Calculated properties

Calculations on a (110)-oriented B2 CoAl surface (12.0-Å-thick slab) with PW91 (remark: doubtful: it includes the strain energy of another functional's geometry) yield a surface energy of 2.1 J/m². With MACE-MPA-0 (machine-learned potential), we obtain for SnPb₃S₄ in Pm3̄m a volume of 27 Å³ per atom. Calculations on a (010)-oriented GeSi₂N₄ surface in P2₁/m (7.4-Å-thick slab) with r2SCAN yield an electron affinity of 4.8 eV. With PBE+D3, we obtain for SiO₂ in P6₂22 (remark: doubtful: it includes the strain energy of another functional's geometry) an energy of formation of -2.8 eV per atom. When SiO2 (phase not stated) is measured, the formation enthalpy is -911 kJ/mol.